When Rb2CsIrCl6 in I4/m is calculated with DFT-PBEsol, the volumetric mass density is 3.748 g/cm3, the mean nearest-neighbor separation is 2.622 Å, the lattice parameter along the a axis is 7.508 Å, the cell length c is 11.14 Å and the ⟨dNN⟩ (Cs site, 6-fold coordination) is 3.278 Å.

We ran r²SCAN+D3(BJ) on Re3S4SeTe in Cm, #8 and found that its volumetric mass density is 8.525 g/cm3, its mean nearest-neighbor separation is 2.409 Å, its lattice parameter along the a axis is 12.79 Å, its b is 3.203 Å, its cell length c is 9.909 Å and its angle β between the conventional lattice vectors a and c is 121.0 degrees.

When TiSnTaSe6 in P3m1 is calculated with r²SCAN+rVV10, the volumetric mass density is 6.441 g/cm3, the mean nearest-neighbor separation is 2.616 Å, the lattice parameter along the a axis is 3.628 Å, the cell length c is 18.57 Å and the ⟨dNN⟩ (Sn site, 6-fold coordination) is 2.661 Å.

We ran DFT-r2SCAN on ordered Al1.5Ga0.5O3 in Cm, #8 and found that its volumetric mass density is 4.222 g/cm3, its mean nearest-neighbor separation is 1.794 Å, its lattice parameter along the a axis is 11.95 Å, its b is 2.950 Å, its cell length c is 5.668 Å and its angle β between the conventional lattice vectors a and c is 103.8 degrees.